Calculated properties

TaWCrC (P6̄m2); WC (remark: doubtful: it includes the strain energy of another functional's geometry); energy relative to the P3̄m1 ordering with 0% unlike pairs: -1.850 meV atom⁻¹
TaSiC₂ (P3m1); LDA (remark: doubtful: it includes the strain energy of another functional's geometry); E_f: 0.00 eV atom⁻¹
YGaAl₂N₄ (P3m1), with the lattice vectors of InGaAl₂N₄; rSCAN; theoretical lowest direct band-gap energy E_dir: 3.056 eV
Ta₃NbN₄O₄ (Cm), -3% biaxial strain in (100), no Poisson relaxation; PBE (remark: doubtful); average electron effective mass: 0.78 m0
Al₂BN₃ (P3m1), at p = 2 GPa; HSE06@PBE; theoretical lowest direct band-gap energy E_dir: 6.011 eV
ScPb2NbO6 (Amm2); PBEsol; volume per atom: 13.7 Å³/atom
InGaAl₂O₆ (R3), -3.6% equibiaxial strain in (101̄0); r2SCAN; average electron effective mass: 0.34 m0
GeSi5 (Imm2), at 2 GPa; HSE06@PBE; theoretical band gap Eg: 1.07 eV
SnPbGe₂ (Pmm2); r2SCAN; DOS near EF (about ±0.2 eV): 0.141 states/eV per atom
ordered Mg₀.₅Zn₀.₅O (Cm), +3% biaxial strain in (001), no Poisson relaxation; PBEsol; average nearest-neighbour interatomic distance: 2.006 Å; shortest O–X distance (X in the first shell): 2.000 Å; maximum first-shell bond length around oxygen: 2.032 Å
ZrRuSi (P6̄2m); LDA; theoretical band gap Eg: 0.00 eV; vs measured: band gap 0 eV (Fe2P type, a metal, no gap)
B2 WMo (Pm-3m), +1.5% biaxial strain in the (001) plane, other dimensions held; PET-MAD-S 1.6 (machine-learned potential) (remark: without LO-TO splitting); highest optical phonon frequency at Γ: 172 1/cm
TlGaSeTe (P4/mbm); PBE0@PBE; theoretical band gap Eg: 1.43 eV
ordered Ge₀.₁₂₅Si₀.₈₇₅ (R3); GFN1-xTB (tight binding); DOS near EF (about ±0.2 eV): 0.114 states/eV per atom
In6Se5S, sheet, +2.4% biaxial strain in its plane; PW91; theoretical band gap Eg: 1.30 eV
HfTiSi₂N₄O₂ (P1); SevenNet-l3i5+D3(BJ) (machine-learned potential); bulk modulus B0: 101 GPa
ordered Ge₀.₇₅Si₀.₂₅ (P6̄m2), -1.5% strain applied along the [0001] axis; r2SCAN; volume per atom: 21.8 Å³/atom
Sn₄As (I4/mmm), with the lattice vectors of Bi₄As; PBE (remark: doubtful); average nearest-neighbour interatomic distance: 3.229 Å
TaNbTe₅ (Pm), at p = 4 GPa; PBE; maximum first-shell bond length around tantalum: 2.833 Å; (V − V0)/V0: -8.367 %
Mo2P3F3 (Cmmm), at 1.5 GPa; PBE; volume per atom: 20.3 Å³/atom
CrMnCuGa (P4mm), at 12 GPa; PBE; unit cell dimension a: 3.069 Å; unit-cell edge length c: 5.260 Å; ρ_calc: 8.051 g/cm^3; average nearest-neighbour interatomic distance: 2.522 Å
Ba2CeZrO6 (P4/mmm); LAK; theoretical lowest direct band-gap energy E_dir: 2.764 eV
cubic Ba₂BiSbO₆; PBE; ν (Hill average): 0.288; polycrystalline longitudinal sound velocity: 5.258 km/s; polycrystalline shear wave velocity: 2.870 km/s; elastic Debye temperature θD: 375.8 K
Cs2CdSeSO6 (R3m); PBEsol; theoretical lowest direct band-gap energy E_dir: 3.556 eV